Calculated properties

1. H-transfer step from adsorbed CCH2CH2CH(O)CHC to the W(110) surface, CCH2CH2CH(O)CHC* → CCHCH2CH(O)CHC* + H*: rev-vdW-DF2 C-H distance in the transition state (breaking bond) 1.60 Å, magnitude of the transition state's imaginary frequency (rigid slab) 937 cm-1, net Bader charge on the adsorbate in the transition state -2.75 e, zero-point correction to the forward barrier -0.13 eV
2. cubic BN (space group F-43m, cubic), silicon interstitial (Si_i), μi = μi(pure element) for every species: hybrid DFT (HSE06) (remark: a lower state may be missing; the guest may have taken a host atom's site; not checked against measurements) formation energy with Fermi level in mid gap 13.19 eV, most stable charge with Fermi level in mid gap 0.00 e, formation energy with Fermi level at valence band top (charge +2) 7.53 eV, formation energy with Fermi level at valence band top (charge 0) 13.19 eV
3. AlSb (space group F-43m), antiphase boundary on (110), after sliding sideways from the ideal structure, repeated every 30 Å: TASK on r²SCAN geometries (remark: not checked against measurements) computed band gap narrowing 0.503 eV, valence band edge relative to the perfect crystal's 0.394 eV, conduction band edge relative to the perfect crystal's -0.110 eV
4. (Li, In)-codoped w-ZnO with Li on 25% and In on 25% of cation sites, 0 GPa, Zn24Li12In12O48 quasirandom supercell, single configuration, one polar domain: DFT-LDA (remark: not checked against measurements; the gap is narrow, which makes responses unsure) elastic constant C11 149 GPa, elastic constant C12 91 GPa, elastic constant C13 82 GPa, elastic constant C33 109 GPa, elastic constant C44 35 GPa
5. attack by H2O2, with retention of its O–O bond, that ruptures the Si–O bond of a Si(OH)3-OSi(OH)3 cluster representing SiO2 in aqueous medium, associative pathway, 3 additional explicit waters, etchant concentration 1 mol/L: ωB97M-V/SMD//B3LYP-D4 (remark: this method missed its lab check) gas-phase electronic part of the Gibbs energy barrier at 25 °C -59.3 kJ/mol, continuum solvation part of the Gibbs energy barrier at 25 °C 69.2 kJ/mol, zero-point part of the Gibbs energy barrier at 25 °C 8.0 kJ/mol, thermal enthalpy part of the Gibbs energy barrier at 25 °C -3.4 kJ/mol, entropic (-TΔS) part of the Gibbs energy barrier at 25 °C 60.7 kJ/mol
6. a single Ru adatom at an A step (with a square microfacet), with Ta in every third site of its edge, of Ru(0001): r²SCAN+rVV10 (remark: this method missed its lab check on barriers; the slab's magnetism may be an artefact; the added element's arrangement is assumed) hopping barrier along the step's foot 1.030 eV
7. MoO2Cl* → MoOCl* + O* on the Mo/Si-terminated (110) surface of tetragonal MoSi2: harmonic transition-state theory on r²SCAN+rVV10//rev-vdW-DF2 (remark: the same calculation in rev-vdW-DF2 missed its lab check on barriers) log10 of the forward rate constant in s⁻¹ (200 °C) 10.3, log10 of the forward rate constant in s⁻¹ (300 °C) 10.6, log10 of the forward rate constant in s⁻¹ (400 °C) 10.8, log10 of the backward rate constant in s⁻¹ (300 °C, per site at unit coverages) 6.6
8. P6₃mc phase of ZnO with 2.08% of its zinc atoms replaced by molybdenum (8.8×10²⁰ cm⁻³), neutral dopants in a periodic supercell, undoped r2SCAN lattice parameters, without SOC: TASK on r²SCAN geometries (remark: the same calculation in HSE06 missed its lab check) optical effective mass of the electrons 0.535 m_e, unscreened plasma energy 2.13 eV